Calculated properties

Within WC+SOC, Al6CuRu2 (C2/m) (+4.5% shear strain between [010] and [100]) is found to have a density of states within about 0.2 eV of the Fermi level of 0.207 states/eV per atom.